DFT results

compound, symmetry, theory, result
Cu4Si3Th, "P4/mmm, No. 123", DFT-r2SCAN, "electrons per atom (filled shells, Si 3p) 3.2; band centre from the Fermi level (filled shells, Si 3p) -3.58 eV"
AuPdSn4, "P4/mmm, No. 123", DFT-r2SCAN, "electrons per atom (filled shells, Pd 4d) 9.3; band centre from the Fermi level (filled shells, Pd 4d) -3.73 eV; electrons per atom (filled shells, Au 5d) 9.6; band centre from the Fermi level (filled shells, Au 5d) -5.45 eV; electrons per atom (filled shells, Sn 5s) 1.6; band centre from the Fermi level (filled shells, Sn 5s) -7.22 eV"
InPt2Sn2, "P63/mmc, No. 194", DFT-r2SCAN, "electrons per atom (filled shells, Pt 5d) 9.0; band centre from the Fermi level (filled shells, Pt 5d) -3.60 eV; electrons per atom (filled shells, In 5s) 1.3; band centre from the Fermi level (filled shells, In 5s) -5.39 eV; electrons per atom (filled shells, In 5p) 2.0; band centre from the Fermi level (filled shells, In 5p) -3.49 eV"
La2Ti2O7, P21, DFT-r2SCAN, "electrons per atom (filled shells, La 5d) 1.1; band centre from the valence band top (filled shells, La 5d) -2.51 eV; electrons per atom (filled shells, La 4f) 0.2; band centre from the valence band top (filled shells, La 4f) -1.41 eV; electrons per atom (filled shells, Ti 3d) 2.0; band centre from the valence band top (filled shells, Ti 3d) -2.77 eV"
FeNpO8Sc2, "Cmmm, No. 65", r2SCAN+U, "electrons per atom (filled shells, Fe 3d) 5.6; band centre from the valence band top (filled shells, Fe 3d) -5.53 eV; electrons per atom (filled shells, Sc 3d) 1.1; band centre from the valence band top (filled shells, Sc 3d) -2.44 eV; electrons per atom (filled shells, Np 6d) 1.7; band centre from the valence band top (filled shells, Np 6d) -3.90 eV"
In3IrPd2, "Cmmm, No. 65", DFT-r2SCAN, "electrons per atom (filled shells, In 5p) 2.1; band centre from the Fermi level (filled shells, In 5p) -4.24 eV"
AgCsF4Rb2, "Cmcm, No. 63", DFT-r2SCAN, "electrons per atom (filled shells, Cs 5p) 5.9; band centre from the valence band top (filled shells, Cs 5p) -6.57 eV; electrons per atom (filled shells, Rb 4p) 6.0; band centre from the valence band top (filled shells, Rb 4p) -8.57 eV; electrons per atom (filled shells, Ag 4d) 9.9; band centre from the valence band top (filled shells, Ag 4d) -1.03 eV"
As2Mn, "C2/m, No. 12", DFT-r2SCAN, "electrons per atom (filled shells, Mn 3d) 5.7; band centre from the Fermi level (filled shells, Mn 3d) -2.75 eV; electrons per atom (filled shells, As 4s) 1.8; band centre from the Fermi level (filled shells, As 4s) -10.92 eV; electrons per atom (filled shells, As 4p) 3.5; band centre from the Fermi level (filled shells, As 4p) -3.65 eV"
GePt6Y2, "P-3m1, No. 164", DFT-r2SCAN, "electrons per atom (filled shells, Y 4d) 2.0; band centre from the Fermi level (filled shells, Y 4d) -3.32 eV; electrons per atom (filled shells, Pt 5d) 9.0; band centre from the Fermi level (filled shells, Pt 5d) -3.42 eV; electrons per atom (filled shells, Ge 4s) 1.3; band centre from the Fermi level (filled shells, Ge 4s) -10.18 eV"
KPaCl6, C2/m, r2SCAN+rVV10, "electrons per atom (filled shells, K 3p) 6.0; band centre from the valence band top (filled shells, K 3p) -11.59 eV; electrons per atom (filled shells, Pa 6d) 2.5; electrons per atom (filled shells, Pa 5f) 1.6; band centre from the valence band top (filled shells, Pa 5f) -1.11 eV; electrons per atom (filled shells, Cl 3p) 5.3"
CdCe2N2Te2, "P42/nmc, No. 137", DFT-r2SCAN, "electrons per atom (filled shells, N 2p) 3.7; band centre from the valence band top (filled shells, N 2p) -2.37 eV; electrons per atom (filled shells, Te 5s) 1.8; band centre from the valence band top (filled shells, Te 5s) -10.83 eV; electrons per atom (filled shells, Te 5p) 4.8; band centre from the valence band top (filled shells, Te 5p) -2.13 eV"
C3In3Ta2Y4, "C2/c, No. 15", DFT-r2SCAN, "electrons per atom (filled shells, Y 4d) 2.0; electrons per atom (filled shells, Ta 5d) 3.7; band centre from the Fermi level (filled shells, Ta 5d) -2.73 eV; electrons per atom (filled shells, In 5s) 1.2; band centre from the Fermi level (filled shells, In 5s) -5.42 eV; electrons per atom (filled shells, In 5p) 2.2"
Pd2InTe3, P-3m1, r2SCAN+rVV10, "electrons per atom (filled shells, Pd 4d) 9.2; band centre from the Fermi level (filled shells, Pd 4d) -3.80 eV; electrons per atom (filled shells, In 5s) 1.6; band centre from the Fermi level (filled shells, In 5s) -4.84 eV; electrons per atom (filled shells, In 5p) 1.5; electrons per atom (filled shells, Te 5s) 1.8"
CrO6OsPa, "P-31c, No. 163", r2SCAN+U, "electrons per atom (filled shells, Os 5d) 5.6; band centre from the valence band top (filled shells, Os 5d) -3.87 eV; electrons per atom (filled shells, O 2p) 4.8; band centre from the valence band top (filled shells, O 2p) -4.82 eV"
FePtV6, "Pm-3, No. 200", DFT-r2SCAN, "electrons per atom (filled shells, V 3d) 4.0; band centre from the Fermi level (filled shells, V 3d) -1.77 eV; electrons per atom (filled shells, Fe 3d) 6.7; band centre from the Fermi level (filled shells, Fe 3d) -2.50 eV; electrons per atom (filled shells, Pt 5d) 8.7; band centre from the Fermi level (filled shells, Pt 5d) -5.09 eV"
F8K2Re, "Pnma, No. 62", DFT-r2SCAN, "electrons per atom (filled shells, K 3p) 6.0; band centre from the valence band top (filled shells, K 3p) -11.31 eV; electrons per atom (filled shells, Re 5d) 3.6; band centre from the valence band top (filled shells, Re 5d) -6.15 eV; electrons per atom (filled shells, F 2p) 5.5; band centre from the valence band top (filled shells, F 2p) -4.08 eV"
H8N4NaY, "Cc, No. 9", DFT-r2SCAN, "electrons per atom (filled shells, Y 4d) 1.2; band centre from the valence band top (filled shells, Y 4d) -2.29 eV; electrons per atom (filled shells, N 2p) 4.4; band centre from the valence band top (filled shells, N 2p) -2.72 eV; electrons per atom (filled shells, H 1s) 0.4; band centre from the valence band top (filled shells, H 1s) -5.61 eV"
KBe2InF8, C2/m, DFT-r2SCAN, "electrons per atom (filled shells, K 3p) 6.0; band centre from the valence band top (filled shells, K 3p) -9.11 eV; electrons per atom (filled shells, In 5s) 0.4; band centre from the valence band top (filled shells, In 5s) -5.40 eV; electrons per atom (filled shells, In 5p) 0.5; band centre from the valence band top (filled shells, In 5p) -3.69 eV"
Na5RbTe3, "Cmcm, No. 63", r2SCAN+rVV10, "electrons per atom (filled shells, Rb 4p) 6.0; band centre from the valence band top (filled shells, Rb 4p) -10.84 eV; electrons per atom (filled shells, Te 5s) 1.8; band centre from the valence band top (filled shells, Te 5s) -9.24 eV; electrons per atom (filled shells, Te 5p) 5.3; band centre from the valence band top (filled shells, Te 5p) -0.76 eV"
BGe6Ta10, "P-31m, No. 162", DFT-r2SCAN, "electrons per atom (filled shells, B 2p) 2.6; band centre from the Fermi level (filled shells, B 2p) -3.68 eV"
hcp Sc, -, DFT-r2SCAN, "electrons per atom (filled shells, Sc 3d) 1.9; band centre from the Fermi level (filled shells, Sc 3d) -0.97 eV"
Ga4La2MgRh3, "P-4m2, No. 115", DFT-r2SCAN, "electrons per atom (filled shells, La 5d) 2.1; band centre from the Fermi level (filled shells, La 5d) -2.45 eV; electrons per atom (filled shells, La 4f) 0.2; band centre from the Fermi level (filled shells, La 4f) -1.65 eV; electrons per atom (filled shells, Rh 4d) 8.4; band centre from the Fermi level (filled shells, Rh 4d) -2.37 eV"
CoF5FrOTi, "Imma, No. 74", r2SCAN+U, "electrons per atom (filled shells, Co 3d) 7.1; band centre from the valence band top (filled shells, Co 3d) -2.13 eV; electrons per atom (filled shells, Ti 3d) 1.8; band centre from the valence band top (filled shells, Ti 3d) -4.03 eV; electrons per atom (filled shells, O 2p) 4.9; band centre from the valence band top (filled shells, O 2p) -1.87 eV"
O7P2Ti, "P21/c, No. 14", DFT-r2SCAN, "electrons per atom (filled shells, Ti 3d) 1.9; band centre from the valence band top (filled shells, Ti 3d) -4.00 eV; electrons per atom (filled shells, P 3p) 1.0; band centre from the valence band top (filled shells, P 3p) -5.42 eV; electrons per atom (filled shells, O 2p) 5.0; band centre from the valence band top (filled shells, O 2p) -3.01 eV"
Br4Cs2CuTl, "Cmcm, No. 63", r2SCAN+rVV10, "electrons per atom (filled shells, Cs 5p) 6.0; band centre from the valence band top (filled shells, Cs 5p) -7.89 eV; electrons per atom (filled shells, Tl 6s) 1.9; band centre from the valence band top (filled shells, Tl 6s) -4.80 eV; electrons per atom (filled shells, Tl 6p) 0.8; electrons per atom (filled shells, Cu 3d) 9.8"
CuScTe5Y2, "Cmc21, No. 36", r2SCAN+rVV10, "electrons per atom (filled shells, Y 4d) 1.9; electrons per atom (filled shells, Cu 3d) 9.8; band centre from the valence band top (filled shells, Cu 3d) -2.78 eV; electrons per atom (filled shells, Sc 3d) 1.8; band centre from the valence band top (filled shells, Sc 3d) -2.69 eV; electrons per atom (filled shells, Te 5s) 1.7"
NNaOSi, "Pca21, No. 29", DFT-r2SCAN, "electrons per atom (filled shells, Si 3p) 1.1; band centre from the valence band top (filled shells, Si 3p) -4.40 eV; electrons per atom (filled shells, O 2p) 5.2; band centre from the valence band top (filled shells, O 2p) -2.21 eV; electrons per atom (filled shells, N 2p) 4.6; band centre from the valence band top (filled shells, N 2p) -3.41 eV"
AlB3Ir4, "Pmmm, No. 47", DFT-r2SCAN, "electrons per atom (filled shells, Ir 5d) 7.9; band centre from the Fermi level (filled shells, Ir 5d) -4.29 eV; electrons per atom (filled shells, Al 3p) 2.1; band centre from the Fermi level (filled shells, Al 3p) -5.65 eV; electrons per atom (filled shells, B 2p) 2.4; band centre from the Fermi level (filled shells, B 2p) -5.66 eV"
GaPRh2, "P21/c, No. 14", DFT-r2SCAN, "electrons per atom (filled shells, Rh 4d) 8.3; band centre from the Fermi level (filled shells, Rh 4d) -2.98 eV; electrons per atom (filled shells, Ga 4s) 1.2; band centre from the Fermi level (filled shells, Ga 4s) -6.48 eV; electrons per atom (filled shells, Ga 4p) 2.0; band centre from the Fermi level (filled shells, Ga 4p) -3.39 eV"
C10H8N6O7, "P-1, No. 2", r2SCAN+rVV10, "electrons per atom (filled shells, C 2p) 2.4; band centre from the valence band top (filled shells, C 2p) -5.37 eV; electrons per atom (filled shells, H 1s) 0.6; band centre from the valence band top (filled shells, H 1s) -6.66 eV; electrons per atom (filled shells, O 2p) 4.4; band centre from the valence band top (filled shells, O 2p) -3.53 eV"
La2Fe25P12, Pbam, DFT-r2SCAN, "electrons per atom (filled shells, P 3p) 3.8; band centre from the Fermi level (filled shells, P 3p) -5.30 eV"
C3Mo4Si3Y2, "C2/c, No. 15", DFT-r2SCAN, "electrons per atom (filled shells, Y 4d) 2.2; electrons per atom (filled shells, Mo 4d) 5.2; band centre from the Fermi level (filled shells, Mo 4d) -3.39 eV; electrons per atom (filled shells, Si 3p) 2.8; band centre from the Fermi level (filled shells, Si 3p) -4.01 eV; electrons per atom (filled shells, C 2p) 3.1"